Crystal & Space group & System & Method & Remark & Result \\
\hline
(B, Y)-codoped AlN in the rocksalt structure (4.17% and 4.17% of cation sites, respectively) & - & relaxed lattice parameters and positions (zero stress), one Al44B2Y2N48 SQS, no configurational averaging & LDA & the same calculation in r2SCAN+rVV10 missed its lab check & relative energy with respect to the wurtzite phase 256.3 meV per formula unit \\
added K atom in a-Ti38B25N37 & - & inserted into the largest voids, then relaxed, average over sites & RPBE on r²SCAN geometries & not checked against measurements; a learned potential made the glass & dissolution energy relative to bulk K 2.35 eV \\
hydroxylated m-HfO2(-111) (2.3 terminal OH and 2.3 μ-OH per nm²) & - & band of the torsion of OH bonded to Hf (one mode per cell) at the reacting site before the step O-H* + Ru(EtCp)(dmpd) → O-Ru(EtCp)* + Hdmpd (dmpd = 2,4-dimethylpentadienyl), cell covering 1.3 square nanometres & PBEsol & such values missed their lab check in r2SCAN+rVV10 & harmonic vibrational frequency 537 cm⁻¹ \\
tungsten carbide WC & P-6m2 & V_C–F complex, F coordinated by 6 W and 8 C, vacancy formation energy included, F referenced to F2 gas and removed C to elemental C & r2SCAN & not checked against measurements & solution energy without ZPE correction 0.36 eV; ZPE-corrected solution energy 0.39 eV \\
gas-phase reaction of ZrF4 with CH3CH(CH3)OH to form Zr(CH3CH(CH3)O)F3 by proton transfer and HF elimination & - & - & ωB97X-D3(BJ) & - & singlet TS entropy relative to isolated reactants (T = 298 K, p = 1 bar) -169.7 J/(mol K); zero-point vibrational energy contribution to the enthalpy of activation from separated reactants along the singlet path -3.5 kJ mol⁻¹ \\
θ-Al2O3 & - & hydrogen–vacancy complex (H_i–V_Al), charge -1, Cs symmetry, atom: the defect's H, with 1 O as neighbours & r2SCAN & - & H···O distance to the nearest acceptor that the O–H bond points toward 2.13 angstrom; donor–acceptor distance d(O···O) for the closest acceptor faced by O–H 2.93 angstrom; ∠O–H···O (nearest acceptor faced by O–H) 138 ° \\
amorphous indium-gallium oxide (1:5 In:Ga) & - & O atom (bonded to 3 Ga; 3.27 Å from the defect) at interstitial H (charge +1; as a hydroxyl; nearest metals Ga at 2.4 Å, Ga at 2.5 Å, In at 2.5 Å, Ga at 2.7 Å and Ga at 3.3 Å) & r2SCAN & not checked against measurements; a learned potential made the glass; without the cell's charged background, about 0.2 eV higher per unit of positive charge; with the core hole its sign may differ & O 1s BE shift (initial state only) vs. mean O BE of the defect-free film -0.09 eV; defect-induced initial-state shift in the O 1s binding energy of the same atom 0.06 eV \\
unsupported (10-10) nanosheet of 6 cation layers taken from the wurtzite polymorph of AlN (P6_3mc) & - & 3×2 cell with bare faces: 1 Ga substituted for Al, 92 Å² cell, dopant layer = 2nd cation layer from the surface & one-shot HSE06 on r²SCAN+rVV10 orbitals and geometries & the same calculation in r2SCAN+rVV10 missed its lab check & E(Ga at site) − E(Ga at mid-film), negative if favorable -0.030 eV per Ga \\
Ge(100)-(2×1) with each dimer capped by two H, one per atom, plus 1.6 adsorbed O per nm² & - & simulation cell with a 1.28 nm² cross-section parallel to the surface & RPBE//r²SCAN+rVV10 & a rebuilt layer, which a real surface needn't reach; r2SCAN+rVV10 missed its lab check on level shifts & modification-induced vacuum level shift, measured against the potential deep inside the slab 0.05 eV \\
amorphous 3:2:1 indium-gallium-zinc oxide & - & In atom (with a share of the trapped electrons; neighbours O at 2.16, 2.17, 2.21, 2.22 and 2.28 Å; nearest metal In at 2.92 Å; 4.47 Å from the defect) at interstitial H (charge -1; as a hydroxyl; nearest metals Ga at 2.3 Å, Ga at 2.5 Å, In at 2.6 Å, In at 3.1 Å and In at 3.2 Å) & LAK on r²SCAN geometries & such values missed their lab check, which had only other elements; a learned potential made the glass; metals trap two of the electrons, and in HSE06 such forms are almost never as stable as charge +1; includes a lasting rearrangement of the glass & ¹¹⁵In quadrupolar coupling constant C_Q -103 MHz; ηQ 0.60 \\
isolated Au adatom at the A-type step (square microfacet) of Hf(0001) & - & - & transition-state theory on r²SCAN+rVV10 with PBEsol's prefactor & this method missed its lab check on barriers; the slab's magnetism may be an artefact & downhill hop rate across the step edge, per path, 25 °C 3900 s⁻¹; downhill hop rate across the step edge, per path, 100 °C 210000 s⁻¹; downhill hop rate across the step edge, per path, 250 °C 1.9e+07 s⁻¹; downhill hop rate across the step edge, per path, 400 °C 2.4e+08 s⁻¹ \\
Ir(111) with a quarter monolayer of O adsorbed at fcc hollows in a (2×2) pattern & - & Cl atom (in C2H6ClSi; bonded to Si, and to Ir of the surface) of reacted SiMe2Cl2 (split into C2H6ClSi (on Ir and O) and Cl (on Ir)), surface coverage 0.98 nm⁻² & PBEsol ΔSCF on r²SCAN+rVV10 geometries & not checked against measurements; other products may be lower & core-level Cl 2p3/2 binding-energy shift (relative to Cl bonded to Si in gaseous SiMe2Cl2, after adding the adsorbate-free surface's work function) -1.04 eV \\
gaseous SiHFClBr & - & name: bromochlorofluorosilane & G0W0@ωB97X-D3(BJ)//ωB97X-D3(BJ) & not checked against measurements & vertical ionization energy from occupied level 9 (counted from the HOMO, degenerate levels as one) 24.8 eV; vertical ionization energy from occupied level 10 (counted from the HOMO, degenerate levels as one) 26.2 eV; vertical ionization energy from occupied level 11 (counted from the HOMO, degenerate levels as one) 38.0 eV \\
dissociative electron ionisation of an isolated TiF4(NH3) molecule giving neutral TiF3(NH3), F⁺ and 2 outgoing electrons & - & - & CCSD(T)//ωB97X-D3(BJ) & not checked against measurements; a large triples correction & thermochemical onset at 0 K 22.84 eV \\
amorphous Ga-Zn oxide (Ga:Zn = 1:2) & - & Zn atom (bonded to 4 O; 2.44 Å from the defect) at an O vacancy holding one H (charge -1; as H on metal; the missing O was bonded to 1 Ga and 3 Zn; nearest metals Zn at 1.3 Å, Ga at 1.7 Å, Zn at 2.0 Å, Zn at 2.1 Å and Zn at 3.2 Å) & r2SCAN & not checked against measurements; a learned potential made the glass; it may ionize in a larger cell; metals trap two of the electrons, and in HSE06 such forms are almost never as stable as charge +1; without the cell's charged background, about 0.2 eV higher per unit of positive charge; with the core hole its sign may differ & Zn 1s BE shift (initial state only) vs. mean Zn BE of the defect-free film -0.13 eV; defect-induced initial-state shift in the Zn 1s binding energy of the same atom -0.09 eV \\
clean MgO(100) & - & C atom (bonded to O and 2 C) of intact adsorbed hexafluoroacetylacetone (enol), surface coverage 0.71 nm⁻² & r²SCAN on r²SCAN+rVV10 geometries & at best metastable, as a reacted form is lower; a bond of the surface opens & Q_Bader of C (ground state) 0.78 e \\
Ca-substituted m-phase Hf0.75Zr0.25O2 (P21/c) with a Ca cation fraction of 6.25% and a compensating O-vacancy fraction of 3.12% & - & relaxed lattice parameters and positions (zero stress), one Hf23Zr7Ca2O62 SQS, no configurational averaging & LDA & - & ⟨ε^S⟩, static relative permittivity 17.4; lowest principal static κ at fixed strain 14.6; middle principal static relative permittivity at fixed strain 18.3; greatest principal value of the static relative permittivity tensor at zero strain change 19.4 \\
amorphous 1:3:6 indium-gallium-zinc oxide & - & Zn atom (neighbours O at 1.93, 2.01 and 2.09 Å; H at 1.63 Å; nearest metal In at 3.14 Å; 1.63 Å from the defect) at an O vacancy holding one H (charge -1; as H on metal; the missing O was bonded to 4 Zn; nearest metals Zn at 1.6 Å, Zn at 1.8 Å, Zn at 1.8 Å, Zn at 2.3 Å and Zn at 3.1 Å) & LAK on r²SCAN geometries & such values missed their lab check; a learned potential made the glass; metals trap two of the electrons, and in HSE06 such forms are almost never as stable as charge +1 & zinc-67 quadrupolar coupling C_Q -13.2 MHz; ηQ 0.39 \\
monoclinic Ga2O3 & - & osmium at the gallium position, charge +1, spin 1, on the Ga site with 6 O at a mean 2.00 Å, about Cs symmetry, nucleus: Ga with 4 O at 1.82 to 1.88 Å, 3.38 Å from the atom with the most spin, mean of 2 alike & HSE06 & the sign means little, as η is near 1 & CQ(⁶⁹Ga) -22.6 MHz; quadrupolar asymmetry parameter ηQ 0.99 \\
gaseous MgCl(NH2) & - & name: amidochloromagnesium & binary-encounter-Bethe (BEB) theory on G0W0 levels//ωB97X-D3(BJ) & not checked against measurements & electron kinetic energy at the ionisation cross-section peak (E_peak) 65 eV \\
amorphous Hf2Si2O5N2 & - & one H2O molecule, at one cell's bottleneck, in a ring of 3 Hf, 2 Si, 1 N and 4 O atoms, centred 1.84 Å from the nearest atom of the undisturbed glass, closest contact H to O 1.45 Å, at the transition state & r²SCAN+rVV10 & a learned potential made the glass; for the intact gas, which may also react with the glass & guest harm. vib. freq. (7th highest, glass fixed) 460 cm⁻¹; guest harm. vib. freq. (8th highest, glass fixed) 360 cm⁻¹ \\
bare C54-TiSi2(001) & - & C atom (bonded to 3 H and C; one of 3 alike) of intact adsorbed SiH3(NiPr2), coverage 0.64 per nm² & r²SCAN ΔSCF on r²SCAN+rVV10 geometries & not checked against measurements; the thin slab distorts; the surface is metastable, as it has a lower form; a bond of the surface opens & initial-state contribution to the C 1s core-level shift relative to C bonded to 3 H and C in gas-phase SiH3(NiPr2) (work function of the adsorbate-free surface added) -0.02 eV \\
amorphous InGaZnO4 of low density (4.75 g/cm³) & - & O atom (bonded to 2 In and 2 Ga; to 2 In and 1 Ga without the defect; 3.20 Å from the defect) at two interstitial H from a split H2 (charge 0; as one H on metal and a hydroxyl; the metals nearest to either H are In at 1.7 Å, Zn at 2.4 Å, Zn at 2.4 Å, In at 2.8 Å and Zn at 3.4 Å) & r2SCAN & such values missed their lab check; a learned potential made the glass; the structure isn't a minimum in HSE06 & ¹⁷O quadrupole coupling C_Q (eQV_zz/h) 2.93 MHz; ηQ 0.88 \\
SrF2(111) & - & reaction Sr* + 2 F* + 2 HNMe2(g) → Sr vacancy + Sr(NMe2)2(g) + 2 HF(g) at a top Sr atom (originally bonded to 7 F), 1.29 nm² cell & HSE06-D3(BJ)//r²SCAN+rVV10 & r2SCAN+rVV10 missed its lab check on which materials etch & total reaction energy per atom removed 9.92 eV \\